the junction between AlSb and Al0.5Ga0.5Sb grown on InAs(001) was studied in HSE06+SOC, where its CBO (Al0.5Ga0.5Sb − AlSb) equals -0.013 eV, its VBO (AlSb − Al0.5Ga0.5Sb) equals -0.229 eV, its theoretical Eg(AlSb) equals 1.419 eV and its theoretical Eg(Al0.5Ga0.5Sb) equals 1.177 eV.
the junction between Ge and Zn0.9375Cd0.0625Se grown on GaAs(110) was studied in HSE06+SOC (remark: this method failed a lab check: barrier for electrons), where its CBO (Zn0.9375Cd0.0625Se − Ge) equals 0.019 eV.
Within HSE06+SOC, the junction between Al0.4375Ga0.5625N and In0.1875Al0.8125N grown on GaN(0001) is found to have a CBO (In0.1875Al0.8125N − Al0.4375Ga0.5625N) of -0.211 eV and a theoretical Eg(Al0.4375Ga0.5625N) of 4.003 eV.
Within HSE06+SOC, the junction between GaAs0.0625Sb0.9375 and InP grown on InP(001) is found to have a CBO (InP − GaAs0.0625Sb0.9375) of -0.523 eV, a VBO (GaAs0.0625Sb0.9375 − InP) of 1.219 eV, a theoretical Eg(GaAs0.0625Sb0.9375) of 0.688 eV and a theoretical Eg(InP) of 1.384 eV.
Within HSE06+SOC, Hg0.5Zn0.5S/Al0.25Ga0.75As on Ge(110) (remark: this method failed a lab check: barrier for electrons) is found to have a CBO (Al0.25Ga0.75As − Hg0.5Zn0.5S) of 0.957 eV.
Within HSE06+SOC, In0.875Al0.125P/In0.0625Ga0.9375P0.25Sb0.75 on InP(001) is found to have a CBO (In0.0625Ga0.9375P0.25Sb0.75 − In0.875Al0.125P) of 0.213 eV, a VBO (In0.875Al0.125P − In0.0625Ga0.9375P0.25Sb0.75) of -1.027 eV, a theoretical Eg(In0.875Al0.125P) of 1.573 eV and a theoretical Eg(In0.0625Ga0.9375P0.25Sb0.75) of 0.758 eV.
Within HSE06+SOC, the junction between Al0.6875Ga0.3125As and AlAs grown on GaAs(001) is found to have a CBO (AlAs − Al0.6875Ga0.3125As) of -0.172 eV, a VBO (Al0.6875Ga0.3125As − AlAs) of 0.189 eV, a theoretical Eg(Al0.6875Ga0.3125As) of 1.954 eV and a theoretical Eg(AlAs) of 1.971 eV.
the junction between In0.625Al0.375As0.5P0.5 and In0.875Al0.125As0.375P0.625 grown on InP(001) was studied in HSE06+SOC, where its CBO (In0.875Al0.125As0.375P0.625 − In0.625Al0.375As0.5P0.5) equals -0.287 eV, its VBO (In0.625Al0.375As0.5P0.5 − In0.875Al0.125As0.375P0.625) equals -0.073 eV, its theoretical Eg(In0.625Al0.375As0.5P0.5) equals 1.581 eV and its theoretical Eg(In0.875Al0.125As0.375P0.625) equals 1.221 eV.
InAs/In0.8125Al0.1875As on InAs(001) was studied in HSE06+SOC, where its CBO (In0.8125Al0.1875As − InAs) equals 0.240 eV, its VBO (InAs − In0.8125Al0.1875As) equals 0.049 eV, its theoretical Eg(InAs) equals 0.300 eV and its theoretical Eg(In0.8125Al0.1875As) equals 0.589 eV.
Within HSE06+SOC, the junction between MgS0.5625Te0.4375 and Hg0.5625Mg0.4375S grown on InP(001) is found to have a CBO (Hg0.5625Mg0.4375S − MgS0.5625Te0.4375) of -1.666 eV, a VBO (MgS0.5625Te0.4375 − Hg0.5625Mg0.4375S) of 0.646 eV, a theoretical Eg(MgS0.5625Te0.4375) of 2.755 eV and a theoretical Eg(Hg0.5625Mg0.4375S) of 1.735 eV.
Within HSE06+SOC, the junction between Zn0.125Mg0.875Se0.5625Te0.4375 and CdSe grown on ZnTe(110) is found to have a CBO (CdSe − Zn0.125Mg0.875Se0.5625Te0.4375) of -1.244 eV, a VBO (Zn0.125Mg0.875Se0.5625Te0.4375 − CdSe) of -0.104 eV, a theoretical Eg(Zn0.125Mg0.875Se0.5625Te0.4375) of 2.729 eV and a theoretical Eg(CdSe) of 1.382 eV.
Within a dielectric-dependent hybrid+SOC, the junction between KTa0.75Nb0.25O3 and LaAl0.25In0.75O3 grown on LaAl0.25In0.75O3(001) (remark: this method failed a lab check: barrier for electrons) is found to have a CBO (LaAl0.25In0.75O3 − KTa0.75Nb0.25O3) of 1.932 eV.
Within a dielectric-dependent hybrid+SOC, the junction between K0.5Na0.5SbO3 and K0.5Na0.5TaO3 grown on K0.5Na0.5SbO3(001) (remark: this method failed a lab check: barrier for electrons) is found to have a CBO (K0.5Na0.5TaO3 − K0.5Na0.5SbO3) of 1.839 eV.
Within a dielectric-dependent hybrid+SOC, the junction between PbZrO3 and Ba0.5Ca0.5SnO3 grown on PbZrO3(001) (remark: this method failed a lab check: barrier for electrons) is found to have a CBO (Ba0.5Ca0.5SnO3 − PbZrO3) of -1.142 eV.
Within HSE06+SOC, the junction between Si0.78125Ge0.21875 and Si0.40625Ge0.53125Sn0.0625 grown on Si0.5Ge0.5(001) is found to have a CBO (Si0.40625Ge0.53125Sn0.0625 − Si0.78125Ge0.21875) of 0.298 eV, a VBO (Si0.78125Ge0.21875 − Si0.40625Ge0.53125Sn0.0625) of -0.414 eV, a theoretical Eg(Si0.78125Ge0.21875) of 0.870 eV and a theoretical Eg(Si0.40625Ge0.53125Sn0.0625) of 0.754 eV.
the junction between In0.1875Al0.5625Ga0.25As and In0.0625Ga0.9375P0.625Sb0.375 grown on GaAs(001) was studied in HSE06+SOC, where its CBO (In0.0625Ga0.9375P0.625Sb0.375 − In0.1875Al0.5625Ga0.25As) equals 0.080 eV, its VBO (In0.1875Al0.5625Ga0.25As − In0.0625Ga0.9375P0.625Sb0.375) equals -0.557 eV, its theoretical Eg(In0.1875Al0.5625Ga0.25As) equals 1.842 eV and its theoretical Eg(In0.0625Ga0.9375P0.625Sb0.375) equals 1.366 eV.
Within HSE06+SOC, ZnSe0.25Te0.75/ZnS0.125Te0.875 on GaSb(001) is found to have a CBO (ZnS0.125Te0.875 − ZnSe0.25Te0.75) of 0.145 eV, a VBO (ZnSe0.25Te0.75 − ZnS0.125Te0.875) of -0.060 eV, a theoretical Eg(ZnSe0.25Te0.75) of 1.722 eV and a theoretical Eg(ZnS0.125Te0.875) of 1.807 eV.
Within a dielectric-dependent hybrid+SOC, the junction between β-Al0.75In0.25GaO3 and β-Ga2O3 grown on β-Ga2O3(010) is found to have a CBO (β-Ga2O3 − β-Al0.75In0.25GaO3) of -0.518 eV, a theoretical Eg(β-Al0.75In0.25GaO3) of 5.541 eV and a theoretical Eg(β-Ga2O3) of 5.041 eV.
Within a dielectric-dependent hybrid+SOC, the junction between BaTi0.25Ge0.75O3 and Y0.5Bi0.5Al0.5Sc0.5O3 grown on Y0.5Bi0.5Al0.5Sc0.5O3(001) (remark: this method failed a lab check: barrier for electrons) is found to have a CBO (Y0.5Bi0.5Al0.5Sc0.5O3 − BaTi0.25Ge0.75O3) of 1.720 eV.
the junction between β-Al1.25In0.25Ga0.5O3 and β-Al1.25Ga0.75O3 grown on β-Al1.25Ga0.75O3(001) was studied in a dielectric-dependent hybrid+SOC, where its CBO (β-Al1.25Ga0.75O3 − β-Al1.25In0.25Ga0.5O3) equals 0.562 eV, its theoretical Eg(β-Al1.25In0.25Ga0.5O3) equals 6.085 eV and its theoretical Eg(β-Al1.25Ga0.75O3) equals 6.701 eV.
the junction between CdS0.75Te0.25 and AlAs0.1875Sb0.8125 grown on AlAs0.1875Sb0.8125(110) was studied in HSE06+SOC (remark: this method failed a lab check: barrier for electrons), where its CBO (AlAs0.1875Sb0.8125 − CdS0.75Te0.25) equals 1.110 eV.
Within HSE06+SOC, the junction between Al0.125Ga0.875As0.0625Sb0.9375 and AlSb grown on GaSb(110) is found to have a CBO (AlSb − Al0.125Ga0.875As0.0625Sb0.9375) of 0.450 eV, a VBO (Al0.125Ga0.875As0.0625Sb0.9375 − AlSb) of 0.345 eV, a theoretical Eg(Al0.125Ga0.875As0.0625Sb0.9375) of 0.638 eV and a theoretical Eg(AlSb) of 1.433 eV.
Within a dielectric-dependent hybrid+SOC, the junction between NaNbO3 and PbHfO3 grown on KNbO3(001) (remark: this method failed a lab check: barrier for electrons) is found to have a CBO (PbHfO3 − NaNbO3) of 0.510 eV.
Within a dielectric-dependent hybrid+SOC, β-AlGaO3/β-Al0.75Ga1.25O3 on β-Ga2O3(−201) is found to have a CBO (β-Al0.75Ga1.25O3 − β-AlGaO3) of -0.260 eV, a theoretical Eg(β-AlGaO3) of 6.054 eV and a theoretical Eg(β-Al0.75Ga1.25O3) of 5.731 eV.